Calculated properties

formula & case & theory & remark & free-surface segregation energy from an interstitial site in bulk CoSi2 (negative if bound) (solute on the CoSi2 fracture surface) [eV] \\
\hline
interstitial O at the coincidence interface of Si-terminated CoSi2(111) with Ru(0001) & one solute atom per 0.86 nm², matched at 7:13 surface cells, rotated by 5.2°, Ru strained by 2% and 2% & DFT (r2SCAN) & not checked against measurements; an idealized interface, with no sites tried inside the Ru; the conductor would break within itself first & -1.56 \\